vdW-DF3-opt1 predicts that SrLaAu3(110) surface (Cmcm, No. 63) (thickness t = 7.9 Å) has a work function of 3.06 eV.